Simulation summary

Within PET-MAD-S 1.6 (machine-learned potential), Be₂CdZn₂Te₅ (I4̄m2) is found to have an elastic stiffness constant C44 of 31.61 GPa, a νH of 0.273, a longitudinal sound velocity vl (polycrystalline) of 3.877 km/s, a S-wave velocity of the polycrystalline material of 2.166 km/s and a ΘD (elastic) of 238.4 K. Within DFT-r2SCAN, Cd₂Zn₃S₂Se₃ (Imm2) (+1.5% biaxial strain parallel to (001), zero out-of-plane strain) is found to have a nearest-neighbor distance averaged over all atoms of 2.488 angstrom, a shortest center-to-vertex distance in the Se coordination polyhedron of 2.481 angstrom and a maximum first-shell bond length around selenium of 2.652 angstrom. Within DFT-PBEsol, Nb2MoPt (Fm-3m) is found to have a bulk modulus B of 238 GPa. Within vdW-DF3-opt2, Cu₃InC (Pm3̄m) is found to have a density of electronic states g(E) within roughly 0.2 eV on either side of the Fermi level of 0.323 states/eV per atom. Within SevenNet-0 (machine-learned potential), Au₂HgSiS₃Se (Cm) (remark: doubtful: it relaxed to a cell whose proportions differ from the given one's by over 8%) is found to have a lowest q = 0 optical phonon frequency ν_opt (minus sign if imaginary) of 17.37 cm-1. Hg₃S₂Te (I4̄m2) was studied in DFT-HSE06, where its calculated E_gap equals 0.00 eV. MgZn₅ (P6̄2m) was studied in DFT-HSE06 (remark: doubtful: it includes the strain energy of another functional's geometry), where its formation enthalpy equals 0.00 eV/atom. Within DFT-r2SCAN, Sn₇Sb (I4̄2m) (in the Sn₇Ge lattice) is found to have a lowest q = 0 optical phonon frequency ν_opt (minus sign if imaginary) of 37.37 cm-1.